| formula | symmetry | case | functional | result |
|---|---|---|---|---|
| triclinic BiSb3Se3Te3 | P1 | neutral Se vacancy defect (VSe) (next to 2 Bi and 4 Sb), 30-atom cell | PBE+D3(BJ) | mean outward shift of the defect site's first shell of neighbours -0.117 Å; largest shift of a host atom 0.359 Å |
| HfPtSi2 | Pmn21 | (100) surface, 8.2 Å film | LDA | computed band gap 0.00 eV |